DFT results

When a Zn atom (bonded to 4 O at 1.92 to 2.06 Å) in amorphous oxide of Ga and Zn in the atomic ratio 1:5 (defect-free quenched configuration #7) is calculated with LAK on r²SCAN geometries (remark: such values missed their lab check; a learned potential made the glass), the zinc-67 quadrupolar coupling C_Q is -12.8 MHz.
When a Zn atom (bonded to 4 O; 3.12 Å from the defect) at interstitial H (charge -1; as a hydroxyl; nearest metals Zn at 2.3 Å, Zn at 2.3 Å, Zn at 2.5 Å, Zn at 2.5 Å and In at 2.6 Å) in amorphous oxide of In and Zn in the atomic ratio 1:5 is calculated with LAK on r²SCAN geometries (remark: such values missed their lab check; a learned potential made the glass; it may ionize in a larger cell; metals trap two of the electrons, and in HSE06 such forms are almost never as stable as charge +1), the zinc-67 quadrupolar coupling C_Q is 37.0 MHz.
When a Zn atom (bonded to 4 O; 3.18 Å from the defect) at interstitial H (charge +1; as a hydroxyl; nearest metals Ga at 2.4 Å, Zn at 2.6 Å, Zn at 2.9 Å, Ga at 3.2 Å and Zn at 3.2 Å) in amorphous Ga-Zn oxide (Ga:Zn = 1:1) is calculated with r2SCAN (remark: such values missed their lab check; a learned potential made the glass; includes a lasting rearrangement of the glass), the zinc-67 quadrupolar coupling C_Q is 40.7 MHz and the quadrupolar asymmetry parameter ηQ is 0.24.